Calculated properties

amorphous InGaZnO4 (a-InGaZnO4), H atom (neighbours Zn at 1.69 Å (which has 4 O), In at 1.85 Å (5 O); nearest O at 2.54 and 2.55 Å) at interstitial H (charge -1; as H on metal; nearest metals Zn at 1.7 Å, In at 1.8 Å, Ga at 2.9 Å, Zn at 3.0 Å and In at 3.2 Å) | r2SCAN meta-GGA (remark: such values missed their lab check, which had only other elements; a learned potential made the glass; usually not the lowest form at this charge; includes a lasting rearrangement of the glass) | ²H quadrupolar coupling constant (C_Q): 0.075 MHz | electric field gradient asymmetry parameter: 0.14